SOGGA gives Ir2RhAl8 (Immm) a density of states within about 0.4 eV of the Fermi energy of 0.265 states/eV per atom.

PBEsol predicts that SnSb11 (P3m1) has a density of states within about 0.4 eV of the Fermi energy of 0.305 states/eV per atom.

r2SCAN+D3(BJ) predicts that Bi substituting for Ta in 3R-TaSe2 (R3m) (25% Bi) has a density of states within about 0.4 eV of the Fermi energy of 0.303 states/eV per atom.

mBEEF predicts that Ta2NbNi3Al6 (Cm) has a density of states within about 0.4 eV of the Fermi energy of 0.614 states/eV per atom.

HSE06 gives Nb3Te (Pm-3n) a density of states within about 0.4 eV of the Fermi energy of 0.411 states/eV per atom.

LDA predicts that a neutral vacancy on the Sc sublattice (V_Sc) (6-fold site) in Sc6InS4 (P21/m) (44 atoms per supercell) has a density of states within about 0.4 eV of the Fermi energy of 0.568 states/eV per atom.

PBEsol+SOC gives V7Fe6 (R-3m) a density of states within about 0.4 eV of the Fermi energy of 1.297 states/eV per atom, a max. atomic spin moment ms of 0.887 μB and a largest magnitude of the atomic orbital moment μL of 0.031 μB.

optPBE-vdW gives the neutral Ba self-interstitial (Ba_i) in Ba8SrPt4 (P-1) (26 atoms per supercell) a density of states within about 0.4 eV of the Fermi energy of 0.763 states/eV per atom.

rVV10 gives CaRu2Ga5 (C2/m) a density of states within about 0.4 eV of the Fermi energy of 0.476 states/eV per atom.

LDA predicts that a neutral vacancy on the W sublattice (V_W) in NbW2MoB4 (Amm2) (24 atoms per supercell) (remark: doubtful: the average over energy may be far from the value at the Fermi level itself, and can even change the other way) has a density of states within about 0.4 eV of the Fermi energy of 0.354 states/eV per atom.

GAM predicts that Hf4Zr3N8 (C2/m) has a density of states within about 0.4 eV of the Fermi energy of 0.208 states/eV per atom.

EV93 gives YbNiSb (F-43m) (remark: 4f moments left out) a density of states within about 0.4 eV of the Fermi energy of 0.938 states/eV per atom and a max. atomic spin moment ms of 0.001 μB.

HSE12s gives a neutral Te-on-Ti antisite in TiTe2 (R-3m) (36-atom cell) a density of states within about 0.4 eV of the Fermi energy of 0.296 states/eV per atom.

PBEsol gives a Ga-for-Si substitution (Ga_Si) in Cu5Si2S7 (P1) (1 in every 4 substituted) a density of states within about 0.4 eV of the Fermi energy of 0.442 states/eV per atom.

PBEsol gives Cr2TiTa2C5 (R3m) (remark: not the ground state) a density of states within about 0.4 eV of the Fermi energy of 0.560 states/eV per atom, a near-EF spin polarization of 37.73 % and a max. atomic spin moment ms of 1.388 μB.

HSE12s predicts that a Bi-for-As substitution (Bi_As) in ordered RhAs0.5Sb0.5 (P21/c) (dopant: Bi, 25%) has a density of states within about 0.4 eV of the Fermi energy of 0.306 states/eV per atom.

HISS predicts that FeB-type ZrGe (remark: doubtful: the average over energy may be far from the value at the Fermi level itself, and can even change the other way) has a density of states within about 0.4 eV of the Fermi energy of 0.212 states/eV per atom.

rev-vdW-DF2 gives a neutral Mo antisite on the Hf site (Mo_Hf) (8-fold site) in Hf4MoPd3 (P4/mmm) (32 atoms per supercell) a density of states within about 0.4 eV of the Fermi energy of 0.842 states/eV per atom.

HISS predicts that a Nb-for-Mn substitution (Nb_Mn) (next to 7 Al and 5 Mn) in rhombohedral Mn5Al8 (1 in every 10 substituted) has a density of states within about 0.4 eV of the Fermi energy of 0.342 states/eV per atom, a near-EF spin polarization of -12.89 %, a net magnetic moment of the simulation cell (spin only) of 30.69 μB and a max. atomic spin moment ms of 3.957 μB.

r²SCAN predicts that a neutral Pt antisite on the Cu site (Pt_Cu) in PtCuAl2 (Fm-3m) (32 atoms per supercell) has a density of states within about 0.4 eV of the Fermi energy of 0.214 states/eV per atom.

r²SCAN predicts that InAgCu6Ni4Sn4 (C2/m) has a density of states within about 0.4 eV of the Fermi energy of 0.335 states/eV per atom.

r2SCAN+rVV10 predicts that a Mo-for-Zr substitution (Mo_Zr) in Ba2ScZrO6 (Fm-3m) (1 in every 4 substituted) (remark: doubtful) has a density of states within about 0.4 eV of the Fermi energy of 0.512 states/eV per atom.

HSE06 gives BaSbAs (P21/m) a density of states within about 0.4 eV of the Fermi energy of 0.257 states/eV per atom.

AM05 gives ZrTiZnSi (F222) a density of states within about 0.4 eV of the Fermi energy of 0.677 states/eV per atom.

HSE06 gives Ni5Si3 (P63/mcm) a density of states within about 0.4 eV of the Fermi energy of 0.246 states/eV per atom.

PBEsol predicts that a neutral vacancy on the Sc sublattice (V_Sc) (14-fold site) in Mg5Sc3 (I4/mmm) (32 atoms per supercell) has a density of states within about 0.4 eV of the Fermi energy of 0.882 states/eV per atom.

vdW-DF2 predicts that Zr6NbBi (Amm2) has a density of states within about 0.4 eV of the Fermi energy of 1.368 states/eV per atom.

optB88-vdW gives TiFeIrIn (F-43m) a density of states within about 0.4 eV of the Fermi energy of 0.451 states/eV per atom.

optPBE-vdW predicts that a Zn-for-Ta substitution (Zn_Ta) in Ta2Si (I4/mcm) (1 in every 16 substituted) has a density of states within about 0.4 eV of the Fermi energy of 0.578 states/eV per atom.

r2SCAN+rVV10 gives HfSnTe2 (P4mm) a density of states within about 0.4 eV of the Fermi energy of 0.619 states/eV per atom.

PBEsol predicts that a Pt-for-Ni substitution (Pt_Ni) in Ti2MnIr2NiAl2 (P-4m2) (1 in every 4 substituted) has a density of states within about 0.4 eV of the Fermi energy of 0.430 states/eV per atom.

r2SCAN+SOC predicts that Hf substituting for Sc (next to 2 In and 10 Sc) in Sc7In (Fm-3m) (1 in 28) (remark: doubtful: the average over energy may be far from the value at the Fermi level itself, and can even change the other way) has a density of states within about 0.4 eV of the Fermi energy of 1.365 states/eV per atom.